DFT results

r2SCAN with semicore states gives an O atom (bonded to 2 In, 1 Ga and 1 Zn at 1.96 to 2.47 Å) in amorphous InGaZnO4 (cooled at 3 K/ps) (defect-free, quenched sample 6) (remark: such values missed their lab check; a learned potential made the glass) a quadrupole coupling C_Q of ¹⁷O of 5.62 MHz.
r2SCAN+rVV10 gives Sc/Cl co-substituted anatase TiO2 with 1 Sc on the Ti sublattice and 1 Cl on the O sublattice per 16 f.u. (minimum-energy configuration among those sampled, fully optimized, Pm symmetry, axes as in undistorted anatase, ordered a ≤ b) (remark: not checked against measurements; includes local shifts around the defects) a mean polar displacement of Ti along a of 0.042 Å, a mean polar displacement of Ti along b of 0.000 Å and a mean polar displacement of Ti along c of 0.006 Å.
HSE06 on r2SCAN geometries predicts that silver interstitial in amorphous La2Si2O7 (charge state 0, averaged over the lowest-energy site in each cell) (remark: not checked against measurements; a learned potential made the glass; the glass settled further in some cells) has a solution energy (against a free Ag atom) of 0.29 eV.
RPBE ΔSCF on r2SCAN+rVV10 geometries predicts that a surface Ti atom (bonded to 5 N, and to N of the adsorbate; level with the adsorbate-free surface's top heavy atom; one of 3 alike) beside intact adsorbed Hf(NEtMe)4 on clean TiN(100) (surface coverage 0.56 nm⁻²) (remark: its lab check passed, but had no case like this; its calibration, in a metal, may not carry over) has a core-level Ti 2p3/2 binding energy (from the Fermi level, calibrated to one measured line) of 454.88 eV.
LAK on r2SCAN geometries gives a Ga atom (bonded to 4 O; 3.48 Å from the defect) at an O vacancy (charge 0; the missing O was bonded to 1 In and 2 Ga; nearest metals Ga at 1.6 Å, Ga at 1.6 Å, In at 2.3 Å, Ga at 3.5 Å and Ga at 3.8 Å) in amorphous In-Ga-Zn oxide (In:Ga:Zn = 2:3:1) (remark: such values missed their lab check; a learned potential made the glass) a quadrupole coupling C_Q of ⁷¹Ga of 9.5 MHz.
HSE06 hybrid DFT predicts that the Pt(Si)–In(Si) complex in silicon (Si) (N↑ − N↓ equivalent to 0 μB at q = +1 and 1 μB at q = 0) (remark: the carrier changes its orbital on the way; such barriers missed their lab check, and real ones can be far lower) has a Marcus capture barrier (electron capture at charge +1) of 0.61 eV and a Marcus capture barrier (hole capture at charge 0) of 0.11 eV.
r2SCAN+rVV10 predicts that the reaction In(CH3)3(g) → In(CH3)2* + CH3* (dissociative adsorption) at two atoms of one trimer (bare As and bare As) on InAs(111)B-2×2 free of foreign adsorbates (1.92 nm² surface cell) (remark: not checked against measurements; other bonds change too) has a reaction energy (from the separated reactants to the product) of -0.51 eV.
r2SCAN meta-GGA predicts that an In atom (with a share of the trapped electrons; neighbours O at 2.15, 2.23, 2.25 and 2.31 Å; nearest metal Ga at 2.74 Å; 1.59 Å from the defect) at an O vacancy (charge 0; the missing O was bonded to 1 In and 2 Ga; nearest metals In at 1.6 Å, Ga at 1.7 Å, Ga at 2.4 Å, Ga at 3.2 Å and Ga at 3.7 Å) in amorphous In-Ga oxide (In:Ga = 1:2) (remark: not checked against measurements; a learned potential made the glass; with the core hole its sign may differ) has an initial-state In 1s binding-energy shift (relative to its element's mean in the defect-free film) of 0.34 eV and an initial-state In 1s binding-energy shift (relative to the same atom without the defect) of -0.07 eV.